ordered W₀.₅Mo₀.₅O₃ in P2₁/m, #11, P21/m configuration, 33% heteroatomic pairs
functional: DFT-PBE
remark: doubtful: it includes the strain energy of another functional's geometry
relative energy taking the P21/m atomic ordering with 0% unlike-species pairs as zero: -0.620 meV/atom